Task: estimate the r2SCAN result for Al3N2As in I-4m2 (on the lattice of Al3N2P).
Answer: electronic density of states near the Fermi level (within about 0.2 eV) 0.057 states/eV per atom

Task: estimate the r2SCAN result for FrCs3Br4Cl4 in Amm2 (remark: doubtful).
Answer: reciprocal of the direction-averaged inverse hole effective mass 1.304 m₀

Task: estimate the TASK result for ordered In$_{0.25}$Al$_{0.75}$N in Pm.
Answer: calculated E$_g$ 3.24 eV

Q: What does PET-OMat-S (machine-learned potential) give for Ba$_2$Mn$_4$PbGe$_3$ in Amm2 (remark: doubtful: it relaxed to a cell whose proportions differ from the given one's by over 8%)?
A: The lowest ω$_{opt}$(Γ) (< 0 if imaginary) is 56.97 1/cm.

Q: What does AM05 give for Hf$_3$Sn in Pm$\bar{3}$m?
A: The formation energy is -0.30 eV/atom.

Task: estimate the SCAN result for Na$_4$AgI$_5$ in Immm (remark: doubtful: it includes the strain energy of another functional's geometry).
Answer: formation energy -1.33 eV/atom

Q: What does r2SCAN give for Ag2Al2STeSe2 in C2 (-0.5% biaxial strain in the (001) plane)?
A: The lowest ω$_{opt}$(Γ) (< 0 if imaginary) is 29.51 1/cm, the mean clamped-ion dielectric constant is 6.300 and the polarization-averaged long-wavelength refractive index is 2.510.

Q: What does r2SCAN give for ordered Zr$_{0.5}$Ti$_{0.5}$TaSi in P4mm?
A: The cell volume per atom is 17.4 Å^3/atom.